According to r²SCAN+U, PdF2-type nickel fluoride [Pa-3, no. 205] has an energy of formation of -2.27 eV/atom. In the lab, NiF2 (P42/mnm) shows a formation enthalpy of -651.4 kJ/mol (298 K).
According to DFT-PBE, intermetallic Y3Mg4Ga4 [Immm, no. 71] has an energy of formation of -0.44 eV/atom.
According to DFT-PBE, MgWO4 [C2] has an energy of formation of -2.42 eV/atom. In the lab, MgWO4 (P2/c) shows a formation enthalpy of -345.2 kcal/mol (298 K).
According to DFT-r2SCAN, Ge4P3H7 [R3, no. 146] has an energy of formation of 0.06 eV/atom.
At the DFT-r2SCAN level, AgNaAs2S4 [P1, no. 1] shows an energy of formation of -0.42 eV/atom.
At the DFT-r2SCAN level, Rb2NaFe2S4 [C2/m] shows an energy of formation of -1.08 eV/atom.
According to r²SCAN+U, bismuth cobalt fluoride (BiCoF6) [P-1, no. 2] has an energy of formation of -2.33 eV/atom.
At the r²SCAN+rVV10 level, Y3Rb3Te2S4 [P-3m1, no. 164] shows an energy of formation of -1.97 eV/atom.
According to DFT-PBE, IrSbTe [P213] (no spin) has an energy of formation of -0.39 eV/atom.
According to HSEsol, wurtz-stannite CdLi2GeS4 has an energy of formation of -0.97 eV/atom.
At the optB86b-vdW level, antimony selenobromide [Pnma, no. 62] shows an energy of formation of -0.45 eV/atom.
According to DFT-PBE, lanthanum tin chloride (La2SnCl2) [P-3m1, no. 164] has an energy of formation of -1.66 eV/atom.